When Li3InSb2 [I-42d] is calculated with r2SCAN+rVV10, the bulk modulus is 33 GPa.
We ran r2SCAN on Ba3TiCo11As36 [P-3] and found that its bulk modulus is 106 GPa.
We ran r2SCAN on Cu2WO4 [C2/c] and found that its bulk modulus is 87 GPa.
When alpha-quartz SiO2 [P3221] is calculated with r2SCAN, the bulk modulus is 38 GPa. In the lab, it shows a bulk modulus of 37 GPa (α-quartz).
When Er2Pt9Ga3 [I4/mmm] is calculated with r2SCAN, the bulk modulus is 197 GPa.
When AlCd₂O₆Pa [P2₁/c] is calculated with r2SCAN, the bulk modulus is 180 GPa.
We ran r2SCAN on orthorhombic Y2TiO5 [Pnma] and found that its bulk modulus is 148 GPa.
We ran r2SCAN+rVV10 on Zr2Se3 [C2/m] and found that its bulk modulus is 75 GPa.
We ran r2SCAN on O₆Sn₂Th [C2/m] and found that its bulk modulus is 148 GPa.
We ran r2SCAN+rVV10 on Rh₂Sb₂SnZr [P4̄m2] and found that its bulk modulus is 134 GPa.
When BeRu₃ [P6₃/mmc] is calculated with r2SCAN, the bulk modulus is 255 GPa.
We ran r2SCAN on KS₃Zr₂ [P3̄m1] and found that its bulk modulus is 75 GPa.